## C₆H₇NO₃ (P2₁/m)
r²SCAN results
remark: doubtful: it includes the strain energy of another functional's geometry
formation energy: -0.3 eV/atom

## Co₂PdPt (P4/mmm)
GGA-PBEsol results
remark: doubtful
magnetocrystalline anisotropy (positive for an easy axis): 0.334 meV/atom
magnetocrystalline anisotropy per volume (positive for an easy axis): 4.177 MJ/m³

## AgAlF₆ (R3̄), -3% uniaxial deformation along [0001]
PET-OMAD-S (machine-learned potential) results
energy relative to the unstrained cell: 2.037 meV/atom
uniaxial stress, positive in tension: -1.953 GPa

## Ag₃AsSe₃ (R3c), under biaxial strain of +1.5% in the (0001) plane
r²SCAN results
calculated smallest direct gap: 1.347 eV

## Mg₂Nb₂O₇ (C2/m)
r²SCAN results
volume: 13 Å³/atom

## C₄H₆N₂Te₄ (P1̄), at p = 1 GPa
HSE06+D3 results
density: 3.992 g/cm³
mean distance to the nearest neighbour: 1.370 Å
mean distance from the Te site to its first shell of neighbours: 2.118 Å

## FMnN (Pmn2₁), at p = 4 GPa
r²SCAN results
calculated band gap: 0.4 eV

## Au₂BaMg₂ (I4/mmm), +1.5% uniaxial deformation along [001]
WC results
density of states within about 0.2 eV of the Fermi level: 0.458 states/eV per atom

## SrPdNiBiSb (P4/nmm)
SG4 results
density of states within about 0.2 eV of the Fermi level: 0.536 states/eV per atom

## C₁₁H₁₅AgCl₂N₂O₂ (P1)
r2SCAN+D3(BJ) results
formation energy: -0.2 eV/atom

## CsFrH₂Pt (P4/nmm)
LAK results
remark: doubtful: it includes the strain energy of another functional's geometry
energy relative to the P4/mmm order: -0.749 meV/atom

## Al₂CrNi₃ (Cmmm)
GGA-PBEsol results
calculated band gap: 0.0 eV